Computed values

Formula  Space group  Method  Result
Co2 O6 Sr3  R-3c  r2SCAN+U  bulk elastic modulus 131 GPa
As2 Ge1 S1  R3m  HSE06  calculated bandgap energy 0.00 eV
CuAuCrO5  Cmme  r2SCAN+U  ΔHf -1.05 eV per atom
zirconium tetrafluoride (ZrF4)  Cmme  r2SCAN+rVV10  bulk elastic modulus 73 GPa